Computed values

DyAgSn (P63mc) / PBEsol / computed energy gap: 0.00 eV
C3 N2 Zr5 (R3̄m) / OFR2 / electronic DOS in a window of about ±0.4 eV centered on the Fermi energy: 0.233 states/eV per atom
CaY2O4 (Fd-3m) / SevenNet-0 (machine-learned potential) / formation energy per atom: -3.38 eV atom⁻¹
intermetallic NiAl₂ (I4/mmm), (100) surface, slab thickness = 4.0 Å / mBEEF (remark: doubtful: it includes the strain energy of another functional's geometry) / surface formation energy: 1.58 J/m2
Sr₃Cu₂Ge₃ (strontium copper germanide) (Cmcm), neutral V_Sr (9-fold site), 32-atom cell, chemical potentials of the pure elements / HSE06 (remark: doubtful: it includes the strain energy of another functional's geometry) / formation energy: 2.48 eV
Cd4 S4 Se1 Sn1 (R3m), neutral V_Cd (site 1 of 4), 30 atoms/cell / PBEsol (remark: doubtful: it relaxed to a cell whose proportions differ from the given one's by over 8%) / electronic DOS in a window of about ±0.4 eV centered on the Fermi energy: 0.153 states/eV per atom
Cl1 Cu1 O2 Sr2 (R3̄m) / TASK / computed max. energy gap near EF: 3.447 eV / computed electronic gap between occupied and empty levels: 3.447 eV
α-As2Te3 (C2/m), Fe substituting for As (6-fold site), 1 in 12 / rev-vdW-DF2 (remark: doubtful: the moment doesn't fit the electron count, so bands are partly filled on this k-mesh) / total magnetic moment per cell: 0.762 μB / largest local spin magnetic moment μ_spin: 0.811 μB
Al8 Pd7 Si1 (I4/mmm), pair in the close arrangement / r²SCAN (remark: doubtful) / E_int of the pair (< 0 for attraction): 0.449 eV
SrCaZn2Si2 (P-3m1), neutral Si vacancy, 24-atom cell, from the pure elements / r2SCAN+SOC / formation energy: 2.22 eV
In₄SnTe₅ (indium tin telluride) (I4/mmm), (100) surface, slab thickness = 6.6 Å / r²SCAN / average nearest-neighbour interatomic distance: 3.005 Å / slab thickness d between the centres of the outermost atoms: 4.689 Å / min. internuclear distance: 2.915 Å
Zr5TaRu8AlGa (P2/m) / PET-OMat-S (machine-learned potential) / volume: 16.4 Å^3/atom
Cd1 Cu2 Ge1 S1 Te3 (Cm), I_Te (site 1 of 2), 1 out of 12 / r²SCAN / computed max. energy gap near EF: 0.347 eV / computed electronic gap between occupied and empty levels: 0.000 eV
intermetallic TiNbVSn (F4̄3m), (110) surface, slab thickness = 9.1 Å / r²SCAN (remark: doubtful) / vacuum work function: 4.21 eV
intermetallic Mg₂NiIn₈ (P4/mmm), neutral V_Mg, 33 atoms/cell / HSE12 / electronic DOS in a window of about ±0.4 eV centered on the Fermi energy: 0.331 states/eV per atom
Cs₃NaTe₄ (cesium sodium telluride) (Immm), (010) surface, slab thickness = 9.7 Å / PET-MAD-S 1.6 (machine-learned potential) / surface formation energy: 0.34 J/m2
VHf₂NbC₄ (vanadium hafnium niobium carbide) (C2/m), (010) surface, slab thickness = 7.9 Å / PBEsol / vacuum work function: 3.68 eV
intermetallic Cu₄Zn₃ (I4/mmm), neutral Cu_Zn (next to 10 Cu and 4 Zn), in the zinc-rich limit, using a cell of 35 atoms / rMS-RPBEl (remark: doubtful: it includes the strain energy of another functional's geometry) / formation energy: 0.40 eV
Ge3 Te4 (C2/m), (110) surface, slab thickness = 11.4 Å / PBEsol / electronic DOS in a window of about ±0.2 eV centered on the Fermi energy: 0.351 states/eV per atom
2H-tantalum(IV) selenide (P6₃/mmc), Sb_Se, 6.25% Sb-doped / r2SCAN+D3(BJ) (remark: doubtful: the cells may differ in a second way, such as a distortion that only some of them made, so their differences needn't come from the stated change) / electronic DOS in a window of about ±0.4 eV centered on the Fermi energy: 0.616 states/eV per atom
intermetallic Ta₈Mo (I4/mmm), (110) surface, slab thickness = 13.9 Å / SG4 / electronic DOS in a window of about ±0.2 eV centered on the Fermi energy: 1.224 states/eV per atom
As2 Ni2 O8 Sr1 (R3̄) / PBEsol / computed max. energy gap near EF: 1.072 eV / computed electronic gap between occupied and empty levels: 1.072 eV
La₂NiSb (lanthanum nickel antimonide) (Pnma) / r2SCAN+rVV10 / electronic DOS in a window of about ±0.4 eV centered on the Fermi energy: 0.732 states/eV per atom
Ti₂Ge (titanium germanide) (I4/mcm), (101) surface, slab thickness = 3.9 Å / MACE-MPA-0 (machine-learned potential) / surface formation energy: 1.65 J/m2